Computed values

1. M-phase (P21/c) ZrO2 (-111) film with 5 layers of metal ions and vacuum on both sides, H2O adsorbed on both faces, 3 per 44 Å² on each: r2SCAN+rVV10 (remark: this method missed its lab check) surface energy per unit area (mean of both faces, relative to the crystal and free H2O at 0 K) -0.07 J/m^2, integral adsorption energy per H2O, starting from the uncovered film (negative for exothermic uptake) -1.327 eV
2. T-phase (P42/nmc) HfO2 (001) film with 6 layers of metal ions and vacuum on both sides, top and bottom surfaces each with 2 NH3 added per 25 Å², Miller indices of the 3.6 × 3.6 × 5.2 Å cell: one-shot HSE06 on r2SCAN+rVV10 orbitals and geometries (remark: not checked against measurements; it may have no barrier to the lower form; only metastable) surface energy per unit area (mean of both faces, relative to the crystal and free NH3 at 0 K) 0.66 J/m^2, formation energy relative to monoclinic P21/c bulk and gas-phase NH3 at 0 K 331.1 meV per cation, integral adsorption energy per NH3, starting from the uncovered film (negative for exothermic uptake) -0.530 eV
3. a free-standing (001) film of 5 cation layers cut from antipolar orthorhombic (Pbca) Hf0.5Zr0.5O2, indexed on a 10.0 × 5.2 × 5.1 Å cell, Hf and Zr in alternate planes, bare: LDA on r2SCAN+rVV10 geometries (remark: not checked against measurements) surface energy per unit area (mean of both faces) 2.02 J/m^2, energy measured from that of the bulk P21/c monoclinic structure 689.8 meV per cation, relative energy of the parent bulk polymorph, referenced to bulk monoclinic P21/c 27.2 meV per cation, magnitude of the vacuum-level step across the film 0.00 eV
4. PtSi(101) surface (Pnma), outer planes as cut: Pt/Pt/Si/Si at depths of 0.0/0.1/0.2/0.9 Å, axes: 5.7 × 3.6 × 6.0 Å: optB88-vdW//rev-vdW-DF2 (remark: not checked against measurements) surface energy per unit area 1.32 J/m^2
5. free-standing (100)-oriented anatase TiO2 film (I41/amd, 8 cation layers thick), 2×1 surface unit cell, area 72 Å², NH3 adsorbed on both sides, 2 on each: r2SCAN+rVV10 (remark: not checked against measurements) surface energy per unit area (mean of both faces, relative to the crystal and free NH3 at 0 K) 0.56 J/m^2
6. free-standing wurtzite (P6_3mc) ZnO(0001) slab with 3 cation layers, 2×2 cell, with 1 × (O²⁻ added on the positive face and O²⁻ taken off on the negative face) per 36 Å² cell: r2SCAN+rVV10 (remark: not checked against measurements) surface energy per unit area (mean of both faces) 1.76 J/m^2, energy relative to bulk wurtzite (P63mc) 662.8 meV per cation, vacuum level difference between the polar faces (positive minus negative) -0.16 eV
7. a free-standing (110) film of 10 cation layers cut from rock salt (Fm-3m) GaN, bare: r2SCAN on r2SCAN+rVV10 geometries (remark: not checked against measurements; it may have no barrier to the lower form; only metastable) surface energy per unit area (mean of both faces) 2.05 J/m^2, energy relative to bulk wurtzite (P63mc) 1251.0 meV per cation, magnitude of the vacuum-level step across the film 0.00 eV
8. IrSi(111) surface (Pnma), outer planes as cut: Ir/Si/Ir/Si2 at depths of 0.0/0.8/1.1/1.2 Å, axes: 5.6 × 3.3 × 6.3 Å: RPBE//rev-vdW-DF2 (remark: not checked against measurements) surface energy per unit area 1.70 J/m^2